Computed values

compound, space group, system, functional, distance between Er and its nearest neighbor O in the 0 charge state [angstrom], erbium displacement from the lattice site in the 0 charge state [angstrom], distance between Er and its nearest neighbor O in the -2 charge state [angstrom], erbium displacement from the lattice site in the -2 charge state [angstrom]
B-Nb2O5, C2/c, Er on Nb's site, DD-RSH-CAM, 2.15, 0.07, 2.10, 0.09